[ωB97X-D3(BJ)] the reactant complex of the gas-phase protolysis Sn(CH3)3F + HF → Sn(CH3)2F2 + CH4, singlet: distance between the H and C atoms that become bonded in the reaction = 3.37 angstrom, H-C MBO (bond formed on reaction) = 0.00
[ωB97X-D3(BJ)] first-order saddle point on the gas-phase protolysis pathway from Al(C2H5)2I + HI to Al(C2H5)I2 + C2H6, via the spin-singlet route: r(H–C) for the bond being formed = 1.74 angstrom, H–C Mayer bond order (forming bond) = 0.13
[ωB97X-D3(BJ)] the product complex of the gas-phase protolysis Ni(CH2CHCH2)Cp + HBr → Ni(CH2CHCH2)Br + CpH, singlet: distance between the H and C atoms that become bonded in the reaction = 1.10 angstrom, H-C MBO (bond formed on reaction) = 0.91
[ωB97X-D3(BJ)] transition state of the gas-phase protolysis Ru(CH3)Cp(CO)2 + HBr → RuCpBr(CO)2 + CH4, step 2 of the 2-step path with 2S+1 = 1: distance between the H and C atoms that become bonded in the reaction = 1.12 angstrom, H-C MBO (bond formed on reaction) = 0.83
[ωB97X-D3(BJ)] transition state of the gas-phase silylation NiCp(NO) + SiH4 → Ni(SiH3)(NO) + CpH, via the spin-singlet route (remark: spin-contaminated): r(H–C) for the bond being formed = 1.52 angstrom, H–C Mayer bond order (forming bond) = 0.45
[ωB97X-D3(BJ)] reactant complex of the gas-phase protolysis YCp3 + HCOOH → Y(HCOO)Cp2 + CpH, 2S+1 = 1: distance between the H and C atoms that become bonded in the reaction = 2.23 angstrom, H-C MBO (bond formed on reaction) = 0.07
[ωB97X-D3(BJ)] pre-reaction complex of the gas-phase protolysis Ga(CH3)2F + HF → Ga(CH3)F2 + CH4, 2S+1 = 1: distance between the H and C atoms that become bonded in the reaction = 3.36 angstrom, H-C MBO (bond formed on reaction) = 0.00
[ωB97X-D3(BJ)] vapor-phase protonolysis MeCpPtMe3 + PH3 → Pt(CH3)3(PH2) + MeCpH, MeCpH: 1-methylcyclopentadiene: interatomic distance R(H-C) of the newly created bond in the second product = 1.11 angstrom, Mayer bond order between the newly bonded H and C atoms in the second product = 0.92
[ωB97X-D3(BJ)] reactant complex of the gas-phase protolysis MoCp2Cl2 + HI → MoCpCl2I + CpH, 2S+1 = 1: distance between the H and C atoms that become bonded in the reaction = 3.11 angstrom, H-C MBO (bond formed on reaction) = 0.00